First-principles data

TiN (Fm-3m, cubic), random substitution of titanium by tungsten, 2.9 per 100 lattice sites, or 6% of the Ti sites
functional: PBEsol
typical nearest-neighbour W–W separation: 4.55 angstrom
typical separation of W from its nearest Ti neighbour: 2.93 angstrom
typical separation of W from its nearest N neighbour: 2.12 angstrom
typical nearest-neighbour Ti–Ti separation: 2.96 angstrom
typical separation of Ti from its nearest N neighbour: 2.10 angstrom
typical nearest-neighbour N–N separation: 2.96 angstrom